DFT results

Task: estimate the r²SCAN result for the (01-12) surface of Ca3(PO4)2 in R-3m (ending in O over Ca, O and P).
Answer: E − E<sub>VBM</sub> of occupied surface states 0.84 eV, energy of the lowest unoccupied surface state below the CBM 0.42 eV and direction-averaged surface stress (tensile positive) 1.4 N/m

Q: What does r²SCAN give for the (0 1 0) surface plane of Ho<sub>3</sub>Pt in Pnma (outermost layer Ho, subsurface HoPt)?
A: The surface energy per unit area is 1.09 J/m^2.

Task: estimate the r²SCAN result for the (10-12) surface plane of Ca<sub>6</sub>GaN<sub>5</sub> in P6<sub>3</sub>/mcm (outermost layer Ca, subsurface N, Ca and CaN).
Answer: direction-averaged surface stress (tensile positive) 0.3 N/m

Q: What does r2SCAN+U give for a random alloy of Ni0.625Mg0.375TiO3 in R-3?
A: The heat of formation is -2.77 eV/atom.

Task: estimate the HSE06 result for a substitutional calcium impurity at the gallium site adjacent to a substitutional hafnium impurity at the gallium site in β-gallium oxide in C2/m (remark: shallow levels aren't counted).
Answer: highest stable charge state q<sub>max</sub> 1 e and lowest stable q 0 e

Task: estimate the r2SCAN with HSE06 band edges result for Al on Si's site in La4Si2O7Se3 in I41/amd (in the growth that favours it most) (remark: further charges may be stable).
Answer: E<sub>f</sub>(q = -1, E<sub>F</sub> = E<sub>VBM</sub>) 1.49 eV

Task: estimate the r2SCAN+rVV10 with HSE06 band edges result for a substitutional magnesium impurity at the antimony site in antimony telluride in C2/m (4i site at (0.24, 0, 0.68), under the growth conditions most favorable for the defect).
Answer: defect formation enthalpy with the Fermi energy at midgap 0.39 eV

Q: What does r²SCAN give for Cu<sub>5</sub>O<sub>2</sub>(PO<sub>4</sub>)<sub>2</sub> in P-1?
A: The net magnetic moment μ is 0.00 μB per atom.

Q: What does r2SCAN with HSE06 band edges give for a substitutional nitrogen impurity at the selenium site in palladium(II) selenide in P4<sub>2</sub>/mbc (8g site at (0.4, 0.9, 0.25))?
A: The N<sub>unpaired</sub> (q = +1) is 0.00, the N<sub>unpaired</sub> (q = 0) is 1 and the N<sub>unpaired</sub> (q = -1) is 0.00.

Q: What does r2SCAN with HSE06 band edges give for a barium-site vacancy in tetragonal double perovskite barium yttrium tantalate (at the chemical potential limit most favorable to the defect) (remark: further charges may be stable)?
A: The defect formation enthalpy with the Fermi energy at midgap is 0.14 eV.

Q: What does r2SCAN+rVV10 give for the (2 0 -1) surface plane of Cu<sub>2</sub>InGaTe<sub>2</sub>Se<sub>2</sub> in C2 (outermost layer Te, subsurface CuGa and, on the other side, outermost layer CuInSe<sub>2</sub>, subsurface Te)?
A: The average surface formation energy is 0.47 J/m^2 and the mean tensile surface stress τ (in-plane average) is 0.3 N/m.

Task: estimate the DD-RSH-CAM result for interstitial H in HoTaO4 in C2/c (remark: 4f levels left out).
Answer: (+/-) defect level above the top of the valence band 4.96 eV and (+/-) defect level below the bottom of the conduction band 2.01 eV